{"compound": "tetragonal Ca2 Mg1 Pd4 Sb3", "space_group": "P-4m2", "system": "Cd-for-Ca substitution, site fraction 1/8", "method": "r2SCAN", "lattice parameter a [Å]": 4.347, "c-axis length [Å]": 11.44, "avg. dopant–NN distance (16 neighbors) [Å]": 3.465, "atomic volume change ΔΩ/Ω0 [%]": -0.775}
{"compound": "monoclinic Cd5 O6 Zn1", "space_group": "C2/m", "system": "As-for-O substitution (site 1 of 2), site fraction 1/18", "method": "r2SCAN", "lattice parameter a [Å]": 5.766, "unit-cell parameter b [Å]": 10.02, "c-axis length [Å]": 5.728, "avg. dopant–NN distance (6 neighbors) [Å]": 2.540, "atomic volume change ΔΩ/Ω0 [%]": 4.614}
{"compound": "WO3", "space_group": "P-421m", "method": "r2SCAN", "lattice parameter a [Å]": 7.562, "c-axis length [Å]": 3.902}
{"compound": "Ta3Cr5N4", "space_group": "P4mm", "system": "Mo substituting for Cr (site 5 of 5), 20% Mo", "method": "r2SCAN", "remark": "doubtful", "lattice parameter a [Å]": 3.015, "c-axis length [Å]": 14.84, "average distance from the impurity site to its closest neighbour [Å]": 2.222, "atomic volume change ΔΩ/Ω0 [%]": 2.606}